Computed values

Calculations on Cu$_2$CdSnS$_2$Se$_2$ (C2) with DFT-r2SCAN yield a lattice constant a of 12.51 Å, a lattice constant b of 5.707 Å, a lattice constant c of 5.722 Å, a density of 5.281 g/cm³, a mean distance to the nearest neighbour of 2.381 Å and a β of the conventional cell of 116.7 °.